{"compound": "gas-phase reaction SbPhCl2 → SbCl2 + Ph", "method": "PBE0-D3(BJ)", "Sb-C distance to the leaving ligand in the reactant [Å]": 2.127, "total Wiberg-Mayer bond order to the leaving ligand": 0.91, "relaxed force constant of the bond that breaks [N/m]": 227, "Bader charge on the leaving ligand in the reactant [e]": -0.32, "electronic dissociation energy to unrelaxed fragments [kJ/mol]": 295}
{"compound": "the gas-phase reaction SbH2(nPr) → SbH2 + nPr", "method": "PBE0-D3(BJ)", "Sb-C distance to the leaving ligand in the reactant [Å]": 2.167, "total Wiberg-Mayer bond order to the leaving ligand": 0.96, "relaxed force constant of the bond that breaks [N/m]": 197, "Bader charge on the leaving ligand in the reactant [e]": -0.30, "electronic dissociation energy to unrelaxed fragments [kJ/mol]": 269}